First-principles data

Crystal & Symmetry & System & Functional & Remark & Result \\
\hline
Si & Fd-3m, no. 227 & periodically ordered alloy containing 1 B_Si per 32 Si lattice sites, neutral Si31B cell of symmetry I-43m, in shear on (111) along [11-2], other stresses relaxed & r2SCAN & - & true shear stress τ at γ = 21% 8.43 GPa; true shear stress τ at γ = 24.5% 8.74 GPa; true shear stress τ at γ = 28% 9.14 GPa; true shear stress τ at γ = 31.5% 9.47 GPa; true shear stress τ at γ = 35% 9.27 GPa \\
GaN & P63mc & wurtzite structure, in shear on (11-20) along [0001], other stresses relaxed & RPBE & - & true shear stress τ at γ = 21% 17.3 GPa; true shear stress τ at γ = 24.5% 19.7 GPa; true shear stress τ at γ = 28% 21.8 GPa; true shear stress τ at γ = 31.5% 23.6 GPa \\
AlN & P63mc, no. 186 & wurtzite structure, in shear on (11-22) along [-1-123], other stresses relaxed & RPBE & - & true shear stress τ at γ = 21% 19.3 GPa; true shear stress τ at γ = 24.5% 19.7 GPa; true shear stress τ at γ = 26.2% 19.5 GPa; true shear stress τ at γ = 28% 18.9 GPa \\
GaAs & F-43m, no. 216 & under a constant hydrostatic pressure of 8 GPa, in shear on (111) along [11-2], other stresses relaxed, stress and strain counted from the hydrostatic state & RPBE & - & true shear stress τ at γ = 21% 4.40 GPa; true shear stress τ at γ = 24.5% 4.48 GPa; true shear stress τ at γ = 28% 4.42 GPa; true shear stress τ at γ = 31.5% 4.24 GPa \\
RuAl & Pm-3m, no. 221 & under a constant hydrostatic pressure of 4 GPa, in shear on (110) along [001], other stresses relaxed, stress and strain counted from the hydrostatic state & r2SCAN & run without spin, though a magnetic state lies lower at the highest stress & true shear stress τ at γ = 1.4% 1.98 GPa; true shear stress τ at γ = 3.5% 4.91 GPa; true shear stress τ at γ = 7% 9.54 GPa; true shear stress τ at γ = 10.5% 13.6 GPa; true shear stress τ at γ = 14% 16.7 GPa; true shear stress τ at γ = 17.5% 18.8 GPa \\
TaN & P-6m2, no. 187 & WC-type structure, in shear on (0001) along [1-100], other stresses relaxed & RPBE & - & true shear stress τ at γ = 15.2% 24.8 GPa; true shear stress τ at γ = 17.5% 23.9 GPa \\